DFT results

Within PW6B95-D3(BJ)//ωB97X-D3(BJ), the gas-phase abstraction Co(Me-amd)2 + CH3 → Co(CH3NC(CH3)NCH2)(Me-amd) + CH4 (Me-amd: N,N'-dimethylacetamidinate) (remark: the same calculation in ωB97M-V missed its lab check on activation energies) is found to have an activation enthalpy at 298 K relative to the separated reactants on the triplet surface of 41.7 kJ/mol.